Simulation summary

formula & symmetry & method & result \\
\hline
Ge2 Pd3 Si2 Zr1 & Pm & HSE & mean density of states in a window of roughly ±0.2 eV centred on E$_F$ 0.228 states/eV per atom \\
Co2 Pt7 & P$\bar{3}$1m & OFR2 & mean density of states in a window of roughly ±0.2 eV centred on E$_F$ 0.988 states/eV per atom; spin polarisation in the vicinity of the Fermi level -28.25 %; largest single-site spin moment (m$_{max}$) 2.077 Bohr magnetons \\